HSE06 predicts that Ag6TaVS8 [P-4m2] has a computed SOC-corrected band gap of 1.83 eV.